- V-Fe-Ru compound V6FeRu (Cmmm, orthorhombic), Ru-99 Moessbauer spectrometry: r2SCAN isomer shift against Ru metal (Ru) 0.30 mm/s, quadrupole coupling (Ru) 0.58 mm/s, field gradient Vzz (Ru) 7.46 ×10²¹ V/m², field gradient's asymmetry (Ru) 0.04
- Hf5MnFe4 (P4/mmm): r2SCAN volume 15.8 Å³/atom
- hafnium nickel carbide HfNiC (P-62m, hexagonal): r2SCAN permittivity at 633 nm (ε1) 8.2, permittivity at 633 nm (ε2) 14
- Gd-In compound GdIn (P4/mmm, tetragonal): r2SCAN (remark: metallic, and in good metals electrons carry most of the heat) bulk over shear modulus 2.58, longitudinal sound speed 3.24 km/s, transverse sound speed 1.64 km/s, mean sound speed 1.84 km/s, Debye temperature 182 K, minimum lattice thermal conductivity 0.40 W/(m K)